{"compound": "Ru(101̄5) with adsorbed Ru(C₂H₄)", "method": "rev-vdW-DF2", "shortest Ru(adsorbate)–Ru(surface) bond length [Å]": 2.50, "minimum adsorbate–surface C–Ru distance [Å]": 2.46, "maximum Ru-C bond length within the adsorbate [Å]": 2.22, "maximum C-H bond length within the adsorbate [Å]": 1.12, "intra-adsorbate C–C bond length [Å]": 1.46}
{"compound": "amorphous InGaZnO4", "system": "O atom (bonded to 3 In and 1 Ga at 1.98 to 2.24 Å), defect-free, quenched sample 5", "method": "LAK on r²SCAN geometries", "remark": "such values missed their lab check; a learned potential made the glass", "C_Q(¹⁷O) [MHz]": 1.97}
{"compound": "Pbcn-Hf₀.₅Zr₀.₅O₂ containing 6.25 at.% Ga (cation basis) and 3.12 at.% F (anion basis)", "system": "σ = 0, single SQS configuration, Hf₁₅Zr₁₅Ga₂O₆₂F₂", "method": "HSE06 on r²SCAN+rVV10 geometries", "remark": "not checked against measurements", "theoretical bandgap (counting any defect levels) [eV]": 6.10}
{"compound": "formation of C3H5⁻ (allyl anion) and neutral Al by DEA to gaseous Al(allyl)", "method": "PBE0-D3(BJ)//ωB97X-D3(BJ)", "remark": "not checked against measurements", "0 K thermochemical limit for the reaction [eV]": 2.22}
{"compound": "Si on the Al site at the (101)[010] symmetric tilt grain boundary of θ-CuAl₂", "system": "segregant areal density 1.08 nm^-2", "method": "r²SCAN + Landauer transport", "remark": "this method missed its lab check on pure metals' clean boundaries; a lower structure of the clean boundary exists; may not be converged", "additional specific resistance due to the solute [fΩ m²]": 0.033, "AR [fΩ m²]": 0.701, "average electron reflection coefficient [%]": 40.6, "Landauer conductance per unit cross-sectional area [×10¹⁵ S/m²]": 0.5795}
{"compound": "gas-phase ligand exchange via proton transfer TiF₄ + (CH₃)₂NNH₂ → Ti(CH₃N(CH₃)NH)F₃ + HF", "method": "ωB97M-V//ωB97X-D3(BJ)", "remark": "this method missed its lab check on activation energies; the saddle lies below the separated products", "enthalpy barrier at 298 K with respect to the free reactants on the singlet potential energy surface [kJ mol⁻¹]": 22.5}
{"compound": "gaseous In(allyl)Me2", "system": "name: (allyl)dimethylindium", "method": "B2GP-PLYP-D3(BJ)//ωB97X-D3(BJ)", "remark": "not checked against measurements", "ionisation energy (vertical) [eV]": 7.98, "adiabatic IP [eV]": 7.04, "EA_ad (rearranged anion structure) [eV]": 0.45, "VDE (rearranged anion) [eV]": 1.12}
{"compound": "a single Pt adatom at a close-packed step of Cu(100)", "method": "r²SCAN+rVV10", "remark": "this method missed its lab check on barriers", "upper-terrace surface diffusion activation energy, hop mechanism [eV]": 1.024, "activation energy for adatom hopping along the foot of the step [eV]": 0.513, "energy barrier for an adatom at the upper step edge to hop down to the lower terrace [eV]": 1.591, "excess energy of the hop-down transition state over the terrace-hop transition state [eV]": 0.563, "activation energy for step descent via the exchange mechanism, starting at the upper edge [eV]": 0.580, "E_ES (exchange), descent saddle relative to terrace saddle [eV]": -0.447}
{"compound": "otherwise H-terminated GaN(0001)", "system": "reaction NH3(g) + CH3* → NH2* + CH4(g) (exchange with a surface group; the molecule's H atom bonds to the surface group's C atom, and the rest of the molecule stays on the surface) at a surface Ga atom, 3/4 ML H, with an H-terminated Ga neighbour, 1.05 nm² supercell", "method": "rev-vdW-DF2//r²SCAN+rVV10", "remark": "not checked against measurements; includes a rearrangement after desorption", "energy needed to release the adsorbed product into the gas phase [eV]": -0.17}
{"compound": "SiMe3Cl adsorbed on fluorinated rutile SnO2(110), with 4.7 terminal F and 4.7 bridging F per nm²", "system": "coverage 0.78 per nm², intact", "method": "r²SCAN+rVV10", "distortion energy of the surface on adsorption [eV]": 0.02, "molecular deformation energy on adsorption [eV]": 0.01, "adsorbate-slab interaction energy, excluding deformation energies [eV]": -0.55, "E_c^nl contribution to E_ads [eV]": -0.30}
{"compound": "MoO₂(NH₃)Cl₂* → MoO₂(NH₂)Cl₂* + H* on the Mo/N-terminated β-Mo₂N(001) surface", "method": "harmonic transition-state theory on RPBE//rev-vdW-DF2", "remark": "only an estimate, as no saddle converged", "decadic logarithm of the forward rate coefficient in s⁻¹ at 200 °C": -8.1, "decadic logarithm of the forward rate coefficient in s⁻¹ at 300 °C": -4.4, "decadic logarithm of the forward rate coefficient in s⁻¹ at 400 °C": -1.8, "base-10 logarithm of the per-site reverse rate constant in s⁻¹ at 300 °C and unit coverages": -2.2}
{"compound": "gas-phase reaction PtO2 → Pt + O2", "method": "transition-state theory on ωB97M(2)//PBE0-D3(BJ) with Lindemann falloff", "remark": "the same calculation in ωB97M-V missed its lab check on main-group rates; far from the other functionals", "log10 of the rate constant in s⁻¹ at 300 °C in 100 Pa of N₂": -29.6}
{"compound": "initially bare InP(110), after adsorbing 4.1 HF per nm²", "system": "1.47 nm² cell", "method": "rev-vdW-DF2//r²SCAN+rVV10", "remark": "a rebuilt layer, which a real surface needn't reach; r2SCAN+rVV10 missed its lab check on level shifts", "vacuum level offset between the modified and unmodified surfaces (modified minus unmodified), referenced to the bulk-like region of the slab [eV]": 0.18}
{"compound": "solid Ta(NtBu)(NMe2)3", "system": "hypothetical molecular crystal isostructural with the Nb analogue, space group R3̄, 2 f.u. per primitive cell, ordered approximation to a disordered crystal", "method": "r²SCAN-D4//rev-vdW-DF2", "remark": "the same calculation in rev-vdW-DF2 missed its lab check on differences between like compounds; melting and decomposition are ignored; this method overstates metal-organics' vapor pressures, on average over tenfold", "vapour pressure at 25 °C expressed as log₁₀(p/Pa)": 1.3, "vapour pressure at 75 °C expressed as log₁₀(p/Pa)": 3.5, "vapour pressure at 125 °C expressed as log₁₀(p/Pa)": 5.1, "sublimation temperature at 1 Torr vapor pressure [K]": 315}
{"compound": "H-transfer step from adsorbed CH₃C(CH₂)NH₂ to the Rh(111) surface, CH₃C(CH₂)NH₂* → CH₃C(CH)NH₂* + H*", "method": "optB88-vdW//rev-vdW-DF2", "remark": "the same calculation in rev-vdW-DF2 missed its lab check", "intrinsic activation energy of the surface step, from the adsorbed reactant [eV]": 0.48, "apparent activation energy relative to the gas-phase reactant [eV]": -1.38}
{"compound": "Li single atom on defective free-standing 1H-MoSe₂ monolayer with a seven-atom vacancy (1 Mo + its 6 Se neighbours)", "method": "HSE06+rVV10 on r²SCAN+rVV10 geometries", "remark": "not checked against measurements; the top is a crossing of two electronic states; the empty opening is metastable; assumes that the spin changes freely; leaving the opening costs more", "E_b for penetration through the sheet, from the most stable site [eV]": 0.05}
{"compound": "perovskite CaTiO₃ with 1 substitutional Ca_Ti and 1 V_O in 8 formula units", "system": "lowest-energy config. found, stress σ = 0, s.g. P1", "method": "HSE06 on r²SCAN+rVV10 geometries", "remark": "not checked against measurements", "theoretical bandgap [eV]": 3.84}
{"compound": "gaseous RuF2Cl2⁺", "system": "doublet, cation of: dichlorodifluororuthenium", "method": "r²SCAN-D4//ωB97X-D3(BJ)", "electronic spin-state splitting E_quartet − E_doublet [eV]": 0.00}
{"compound": "dissociative electron capture by gaseous PH₂(NH₂) to give PH(NH₂) + H⁻", "method": "PBE0-D3(BJ)//ωB97X-D3(BJ)", "remark": "not checked against measurements; a structure keeps a stray imaginary mode", "0 K thermochemical limit for the reaction [eV]": 2.45}
{"compound": "fourth transition state in the aqueous cleavage of the Si-N bond of SiF3-N(SiH3)2 (a cluster model of silicon nitride) by HCl", "system": "3 further explicit waters, etchant at 1 mol/L, its parts already together, associative path; at this point: Si-Cl forms and H transfer", "method": "B3LYP-D4/C-PCM", "Si–N distance to the leaving group [Å]": 1.952, "imag. freq. (abs. value) [cm^-1]": 52, "incipient Si–Cl bond length [Å]": 3.137, "angle between the forming bond and the leaving-group bond [°]": 79}
{"compound": "gaseous Sc(NH2)⁻", "system": "doublet, anion of: amidoscandium", "method": "ωB97X-D3(BJ)", "scandium–nitrogen distance [Å]": 2.068}
{"compound": "Si-substituted Pbcn HfO₂ (3.12% of cation sites) containing uncompensated O-site vacancies on 1.56% of O sites", "system": "σ = 0, single SQS configuration, Hf₃₁SiO₆₃", "method": "r²SCAN+rVV10", "effective coordination of Si atoms": 3.0, "average length of bonds to Si [Å]": 1.761, "effective coordination of Hf atoms": 5.8, "average length of bonds to Hf [Å]": 2.077, "effective coordination of O atoms": 2.8, "average length of bonds to O [Å]": 2.065}
{"compound": "bare (111)-oriented iridium surface", "system": "Cl atom (in BCl2; bonded to B, and to Ir of the surface) of the adsorbed product of the step BCl3 → BCl2* + Cl*, adsorbed at an areal density of 0.98/nm²", "method": "RPBE ΔSCF on r²SCAN+rVV10 geometries", "remark": "its lab check passed, but had no case like this; the product may have lower forms", "Cl 2p3/2 BE (vs. E_F, one-point calibration to experiment) [eV]": 198.68}
{"compound": "slab of Si₀.₅Ge₀.₅(100)-(2×1) with each dimer atom's dangling bond saturated by one Cl and a further 13.1 O atoms adsorbed per nm²", "system": "reaction H2O(g) → O(surface) + H2(g), surface unit cell of 1.23 nm²", "method": "r²SCAN+rVV10", "remark": "this method missed its lab check on metals; a rebuilt layer, which a real surface needn't reach; one random arrangement of the alloy", "average reaction energy from zero to this coverage [eV]": -1.38}